compound, space group, theory, net spin moment [Bohr magnetons per atom]
Y2Ti3O9, Pnma, HSE06, 0.00